| Crystal | Symmetry | Functional | Remark | Net magnetic moment [μB per atom] |
|---|---|---|---|---|
| Hf3SiB4 | P-6m2, No. 187 | DFT (r2SCAN) | - | 0.00 |
| Ga2Ti2Sn2O9 | Pbcn, No. 60 | DFT (r2SCAN) | - | 0.00 |
| YAlO3 | Pnma | DFT (r2SCAN) | - | 0.00 |
| CsCuHfTe3 | Cmcm, No. 63 | r²SCAN+rVV10 | - | 0.00 |
| Hf2ZnGe3Se | P4/nmm | DFT (r2SCAN) | - | 0.00 |
| Ta2Co2GeSi | P-4m2, No. 115 | DFT (r2SCAN) | - | 0.00 |
| Cd5SeS4 | R3m, No. 160 | r²SCAN+rVV10 | - | 0.00 |
| EuY2Sc2HfO8(O2)2 | Cm, No. 8 | DFT (r2SCAN) | the magnetic order is undecided | 0.00 |
| Cu2Si2O5 | C2, No. 5 | r²SCAN+U+rVV10 | - | 0.00 |
| (NH4)2Cd4ClF9 | P2_1/m, No. 11 | DFT (r2SCAN) | - | 0.00 |
| InNbO3 | P2/c | DFT-PBEsol | - | 0.00 |
| Na2CuSbSe4 | I-42m, No. 121 | r²SCAN+rVV10 | - | 0.00 |
| NaB3O5 | Pna2_1, No. 33 | r²SCAN+rVV10 | - | 0.00 |
| W3TeS5 | Pnma, No. 62 | DFT (r2SCAN) | - | 0.00 |
| Ti2Nb3S2 | I4/mmm, No. 139 | DFT (r2SCAN) | - | 0.00 |
| K5As4 | C2/m | DFT-PBEsol | - | 0.00 |
| LaSbS3 | R3c, No. 161 | HSEsol | - | 0.00 |
| Y4Si2PO8Cl | P21/m | DFT (r2SCAN) | - | 0.00 |
| BaYSbS | P4/nmm | r²SCAN+rVV10 | - | 0.00 |
| Ag5Pd2In5(SO4)12 | P2/m, No. 10 | hybrid DFT (HSE06) | the magnetic order is undecided | 0.00 |
| Ba2BeSiO2N2 | C2/m | r²SCAN+rVV10 | - | 0.00 |
| CsTlTe | Pnma, No. 62 | DFT (r2SCAN) | - | 0.00 |
| YTiSiH | P4/nmm, No. 129 | DFT (r2SCAN) | the magnetic order is undecided | 0.00 |
| Pt6Cu2Be | P-31m, No. 162 | DFT (r2SCAN) | - | 0.00 |